crystal & symmetry & case & method & result \\
\hline
NbPd$_{2}$ & #71 & - & optB88-vdW & electronic DOS in a window of about ±0.4 eV centered on the Fermi energy 0.639 states/eV per atom \\
Ir2InO6 & P-31m & - & v2-sregTM & electronic DOS in a window of about ±0.4 eV centered on the Fermi energy 0.599 states/eV per atom; near-E$_{F}$ spin polarization -20.42 %; largest local spin magnetic moment μ$_{spin}$ 0.864 μB \\
Sc$_{6}$PAs$_{5}$ & #12 & Te$_{\mathrm{As}}$ defect (site 3 of 3), 1 in 20 & GGA-PBEsol & electronic DOS in a window of about ±0.4 eV centered on the Fermi energy 0.159 states/eV per atom \\
HgSbP & P3m1 & - & GGA-PBEsol & electronic DOS in a window of about ±0.4 eV centered on the Fermi energy 0.331 states/eV per atom \\
Zr$_{6}$TiBi$_{2}$ & #157 & neutral Va$_{\mathrm{Bi}}$ defect, 27-atom cell & r²SCAN & electronic DOS in a window of about ±0.4 eV centered on the Fermi energy 0.808 states/eV per atom \\
V$_{2}$CrCo & #123 & - & GGA-PBEsol & electronic DOS in a window of about ±0.4 eV centered on the Fermi energy 1.014 states/eV per atom; near-E$_{F}$ spin polarization 16.39 %; largest local spin magnetic moment μ$_{spin}$ 0.750 μB \\
MgYZn$_{4}$ & #191 & neutral Mg$_{\mathrm{i}}$ defect, 36-atom cell & HSE & electronic DOS in a window of about ±0.4 eV centered on the Fermi energy 0.390 states/eV per atom \\
TaSi$_{2}$ & #153 & Ag$_{\mathrm{Ta}}$ defect, 1 in 9 & r²SCAN & electronic DOS in a window of about ±0.4 eV centered on the Fermi energy 0.289 states/eV per atom \\
HfNb$_{2}$TiO$_{8}$ & #6 & - & HSE & electronic DOS in a window of about ±0.4 eV centered on the Fermi energy 0.156 states/eV per atom \\
Sr$_{2}$NiSi$_{3}$ & #25 & neutral Va$_{\mathrm{Si}}$ defect (next to 2 Ni and 1 Si), 24-atom cell & AM05 & electronic DOS in a window of about ±0.4 eV centered on the Fermi energy 0.436 states/eV per atom \\
InAl$_{5}$P$_{3}$As$_{3}$ & #156 & neutral In$_{\mathrm{Al}}$ defect (site 3 of 5), 36-atom cell & BEEF-vdW & electronic DOS in a window of about ±0.4 eV centered on the Fermi energy 0.251 states/eV per atom \\
Zr6GaBi2 & P-62m & neutral Zr vacancy (12-fold site), 27-atom cell & GGA-PBEsol & electronic DOS in a window of about ±0.4 eV centered on the Fermi energy 0.758 states/eV per atom \\
Sc$_{2}$Mn$_{2}$CSi$_{2}$ & #139 & neutral C$_{\mathrm{Si}}$ defect, 35-atom cell & HSE & electronic DOS in a window of about ±0.4 eV centered on the Fermi energy 0.369 states/eV per atom; near-E$_{F}$ spin polarization 4.06 %; total spin magnetic moment of the cell 39.69 μB; largest local spin magnetic moment μ$_{spin}$ 3.255 μB \\
Nb$_{2}$B$_{3}$ & #15 & Ti$_{\mathrm{Nb}}$ defect (12-fold site), 1 in 20 & SOGGA & electronic DOS in a window of about ±0.4 eV centered on the Fermi energy 0.285 states/eV per atom \\
Ag2Al & P2/m & - & GGA-PBEsol & electronic DOS in a window of about ±0.4 eV centered on the Fermi energy 0.268 states/eV per atom \\
MgNi$_{2}$In & #123 & neutral Va$_{\mathrm{Ni}}$ defect, 32-atom cell & GGA-PBEsol & electronic DOS in a window of about ±0.4 eV centered on the Fermi energy 0.535 states/eV per atom \\
Ti$_{3}$C$_{2}$Si & #194 & Nb$_{\mathrm{Si}}$ defect, 1 in 8 & r2SCAN+D3(BJ) & electronic DOS in a window of about ±0.4 eV centered on the Fermi energy 0.340 states/eV per atom \\
La$_{2}$Ru$_{3}$RhSi$_{2}$P$_{2}$ & #5 & - & GGA-PBEsol & electronic DOS in a window of about ±0.4 eV centered on the Fermi energy 0.449 states/eV per atom; energy relative to the composition-weighted average of LaRu$_{2}$SiP and LaRh$_{2}$SiP in their I4mm forms -4.192 meV/atom \\
BaSn$_{3}$ & #139 & - & GGA-PBEsol & electronic DOS in a window of about ±0.4 eV centered on the Fermi energy 0.473 states/eV per atom; G$_{H}$ 25.59 GPa; Hill-averaged Young's modulus 63.53 GPa; elastic stiffness c11 81.63 GPa; elastic stiffness c12 18.52 GPa; elastic stiffness c13 25.31 GPa \\
VWGeSi$_{3}$ & #38 & - & HSE & electronic DOS in a window of about ±0.4 eV centered on the Fermi energy 0.270 states/eV per atom \\
Fe$_{7}$Ir & #123 & Cu$_{\mathrm{Ir}}$ defect, 1 in 4 & GGA-PBEsol & electronic DOS in a window of about ±0.4 eV centered on the Fermi energy 0.935 states/eV per atom; near-E$_{F}$ spin polarization 16.43 %; total spin magnetic moment of the cell 66.99 μB; largest local spin magnetic moment μ$_{spin}$ 2.421 μB \\
IrNi$_{14}$Ga & #38 & - & r²SCAN & electronic DOS in a window of about ±0.4 eV centered on the Fermi energy 1.096 states/eV per atom; near-E$_{F}$ spin polarization -64.49 %; largest local spin magnetic moment μ$_{spin}$ 0.794 μB \\
Ca$_{2}$MgPd$_{3}$Sb$_{4}$ & #115 & neutral Sb$_{\mathrm{i}}$ defect, 30-atom cell & r2SCAN-L & electronic DOS in a window of about ±0.4 eV centered on the Fermi energy 0.358 states/eV per atom \\
BaPbRhGe$_{2}$ & #42 & - & rev-vdW-DF2 & electronic DOS in a window of about ±0.4 eV centered on the Fermi energy 0.448 states/eV per atom \\
Ti$_{2}$W$_{5}$ & #166 & Ta$_{\mathrm{W}}$ defect (next to 6 Ti and 8 W), 20% Ta & LDA & electronic DOS in a window of about ±0.4 eV centered on the Fermi energy 0.958 states/eV per atom \\
SrMg$_{4}$AgZn$_{2}$ & #166 & - & r2SCAN+SOC & electronic DOS in a window of about ±0.4 eV centered on the Fermi energy 0.397 states/eV per atom \\
Zr$_{3}$Pd$_{3}$Zn$_{2}$Al & #38 & neutral Pd$_{\mathrm{i}}$ defect, 27-atom cell & HSE & electronic DOS in a window of about ±0.4 eV centered on the Fermi energy 0.457 states/eV per atom \\
CaLa$_{3}$Te$_{4}$ & #65 & - & GGA-PBEsol & electronic DOS in a window of about ±0.4 eV centered on the Fermi energy 0.604 states/eV per atom \\
Sc$_{3}$SnO & #12 & Ti$_{\mathrm{Sn}}$ defect, 1 in 6 & GGA-PBEsol & electronic DOS in a window of about ±0.4 eV centered on the Fermi energy 0.788 states/eV per atom \\
CaPt$_{3}$B & #6 & neutral B$_{\mathrm{i}}$ defect, 30-atom cell & r²SCAN & electronic DOS in a window of about ±0.4 eV centered on the Fermi energy 0.241 states/eV per atom \\
TaSn$_{3}$S$_{8}$ & #164 & - & SG4 & electronic DOS in a window of about ±0.4 eV centered on the Fermi energy 0.187 states/eV per atom \\
Sr$_{2}$AgSn$_{5}$ & #107 & - & HSE03 & electronic DOS in a window of about ±0.4 eV centered on the Fermi energy 0.369 states/eV per atom \\